Calculated properties

- the gas-phase addition WO2Cl2 + HF → WO(OH)Cl2F: ωB97X-D3(BJ) Hirshfeld charge on the W in the first reactant 0.78 e, H-F distance (reacting bond in the second reactant) 0.93 Å, H-F Mayer bond order (reacting bond in the second reactant) 0.97